Calculated properties

Compound	Symmetry	Functional	Volume-normalized absorption cross section of a small nanosphere in water (400–700 nm) [μm²/μm³]	Volume-normalized absorption cross section of a small nanosphere in water (700–1350 nm) [μm²/μm³]
rhombohedral CuInSn2	R3m	r2SCAN	9.6	2.3